Simulation summary

According to PET-OMat-S (machine-learned potential), a neutral Ge antisite on the S site in ordered GeS0.25Se0.25Te0.5 (R3m) (32-atom supercell, elemental reference states) has a formation energy of 1.54 eV. According to DFT (PBEsol), a (001)-oriented surface of TaNb2W2Si10 (Fmmm) (11.4 Å thick film) has an E_vac − EF of 4.48 eV. According to r2SCAN meta-GGA, a neutral Ag antisite on the Rb site in Rb2ScAgF6 (Fm-3m) (simulation box of 30 atoms) (remark: doubtful: the cell's symmetry or starting geometry may have kept it from a lower structure) has an average nearest-neighbor outward relaxation at the defect site of -0.053 Å and a max. displacement of host atoms of 0.088 Å. According to AM05, a neutral vacant Cd site (site 1 of 2) in ordered Cd0.4Zn0.6Te (R3m) (40-atom supercell, elemental reference states) (remark: doubtful: it includes the strain energy of another functional's geometry) has a formation energy of 2.29 eV. According to SOGGA, neutral interstitial H in Cu2Ni3Ge2 (R-3m) (28-atom supercell, elemental reference states) (remark: doubtful: it includes the strain energy of another functional's geometry) has a formation energy of 0.19 eV. According to DFT (PBEsol), Y4Cu4O4Se3S (I4mm) has a volume of 15.5 Å^3/atom. At the r2SCAN meta-GGA level, PdNi3GeSi (P3m1) shows a density of states within about 0.4 eV of the Fermi energy of 0.483 states/eV per atom. According to HSE06 hybrid DFT, the (100) surface of SrAg2In5 (Immm) (11.0 Å film) has an E_vac − EF of 3.95 eV. At the MACE-MPA-0 (machine-learned potential) level, a (110)-oriented surface of Ta5Ru3 (P4/mmm) (11.2 Å thick film) shows a surface formation energy of 2.30 J/m2. According to HSE06 hybrid DFT, ordered Sn0.125Ge0.625Si0.25 (I-4) (remark: doubtful: differences from other cells or methods may come from unequal k-meshes, smearings or other settings) has a calculated max. energy gap near EF of 0.829 eV. According to DFT (PBEsol), LiFeSn2O6 (R3) (remark: doubtful) has a me* of 3.06 m0. According to r2SCAN meta-GGA, a neutral Zr-on-Ni antisite (4-fold site) in Zr4Ni7Ge6 (Im-3m) (34-atom cell) has a density of states within about 0.4 eV of the Fermi energy of 0.708 states/eV per atom. According to vdW-DF3-opt1, the (101) surface of La2PdGa10 (I4/mmm) (12.9 Å film) has a density of states within about 0.2 eV of the Fermi energy of 0.349 states/eV per atom. According to PET-MAD-S 1.6 (machine-learned potential), TiAlN (I-4m2) has a volume of 11.8 Å^3/atom. At the DFT (PBEsol) level, a (100)-oriented surface of Na2TlPS4 (I-42m) (10.6 Å thick film) shows an electron affinity (EA) of 3.10 eV. According to mBEEF, a neutral vacant Nb site in Mg4ZrNb3N8 (R-3m) (32-atom supercell, elemental reference states) (remark: doubtful: it includes the strain energy of another functional's geometry) has a formation energy of 3.94 eV. According to DFT (PBEsol), a neutral Ta antisite on the Ga site in TaRhCuGa (F-43m) (32-atom supercell, elemental reference states) has a formation energy of 1.82 eV. According to HSE06 hybrid DFT, a (11-20)-oriented surface of SrAgCu (P-6m2) (8.9 Å thick film) has a density of states within about 0.2 eV of the Fermi energy of 0.415 states/eV per atom. At the WC level, V substituting for Cr in C40 CrSi2 (P6222) (1 in 9) (remark: doubtful: it includes the strain energy of another functional's geometry) shows a substitution energy E_sub of -0.34 eV. At the r2SCAN meta-GGA level, a (100)-oriented surface of SrRuIrGa2 (I-4m2) (12.7 Å thick film) shows an E_vac − EF of 3.97 eV. At the N12 level, the (0001) surface of Mg4Cu2Zn (R-3m) (21.1 Å film) shows a surface formation energy of 1.03 J/m2. At the r2SCAN+rVV10 level, Ni incorporated on the Pt sublattice in PtAl8 (I4/mmm) (on 1 of 8 sublattice sites) shows a substitution energy E_sub of 1.17 eV. At the AM05 level, Li incorporated on the Mg sublattice in Mg3Ir2CuIn3 (P-62m) (on 1 of 9 sublattice sites) (remark: doubtful: it includes the strain energy of another functional's geometry) shows a substitution energy E_sub of 0.30 eV. According to PBEsol0, a neutral vacant O site (4-fold site) in KVS2O8 (R-3) (simulation box of 36 atoms) (remark: doubtful) has a calculated max. energy gap near EF of 3.918 eV.